DFT results

HSE06 hybrid DFT run on Hf5Fe4Al (101) in P4/mmm, No. 123, thickness t = 12.2 Å (remark: doubtful) finished: spin polarization around the Fermi energy = 18.00 %